Crystal  Space group  Functional  Result
Y2NiGe4  Amm2  r2SCAN  imaginary part of the dielectric constant due to interband transitions at 3 eV 15; imaginary part of the dielectric constant due to interband transitions at 5 eV 9.9
Ti2NbPd  P4/mmm  r2SCAN  imaginary part of the dielectric constant due to interband transitions at 0.5 eV 113; imaginary part of the dielectric constant due to interband transitions at 0.75 eV 66; imaginary part of the dielectric constant due to interband transitions at 1 eV 39; imaginary part of the dielectric constant due to interband transitions at 1.25 eV 44; imaginary part of the dielectric constant due to interband transitions at 1.5 eV 37; imaginary part of the dielectric constant due to interband transitions at 2 eV 29
Sc2HfAl9  P4/mmm  r2SCAN  imaginary part of the dielectric constant due to interband transitions at 0.5 eV 42; imaginary part of the dielectric constant due to interband transitions at 0.75 eV 31; imaginary part of the dielectric constant due to interband transitions at 1 eV 21; imaginary part of the dielectric constant due to interband transitions at 1.25 eV 17; imaginary part of the dielectric constant due to interband transitions at 1.5 eV 17; imaginary part of the dielectric constant due to interband transitions at 2 eV 26
YPdSi  Pmmn  r2SCAN  imaginary part of the dielectric constant due to interband transitions at 3 eV 12; imaginary part of the dielectric constant due to interband transitions at 5 eV 9.3
Y3ZrBi5  P63/mcm  r²SCAN+rVV10  imaginary part of the dielectric constant due to interband transitions at 3 eV 15; imaginary part of the dielectric constant due to interband transitions at 5 eV 9.5
CaAg2Au9  R-3m  r2SCAN  imaginary part of the dielectric constant due to interband transitions at 3 eV 8.4; imaginary part of the dielectric constant due to interband transitions at 5 eV 4.4
BaRh2Zn5  Immm  r2SCAN  imaginary part of the dielectric constant due to interband transitions at 0.5 eV 61; imaginary part of the dielectric constant due to interband transitions at 0.75 eV 35; imaginary part of the dielectric constant due to interband transitions at 1 eV 26; imaginary part of the dielectric constant due to interband transitions at 1.25 eV 31; imaginary part of the dielectric constant due to interband transitions at 1.5 eV 23; imaginary part of the dielectric constant due to interband transitions at 2 eV 13
La3Te2S2  C2/m  r²SCAN+rVV10  imaginary part of the dielectric constant due to interband transitions at 3 eV 3.9; imaginary part of the dielectric constant due to interband transitions at 5 eV 7.4
YMg2Pt4Al  R-3m  r2SCAN  imaginary part of the dielectric constant due to interband transitions at 3 eV 7.1; imaginary part of the dielectric constant due to interband transitions at 5 eV 6.0
Nb14PdPt  Cmmm  r2SCAN  imaginary part of the dielectric constant due to interband transitions at 3 eV 18; imaginary part of the dielectric constant due to interband transitions at 5 eV 16
GaAlBi  P-1  r2SCAN  imaginary part of the dielectric constant due to interband transitions at 3 eV 15; imaginary part of the dielectric constant due to interband transitions at 5 eV 3.9
TmPt2Si  Pnma  r2SCAN  imaginary part of the dielectric constant due to interband transitions at 3 eV 14; imaginary part of the dielectric constant due to interband transitions at 5 eV 8.0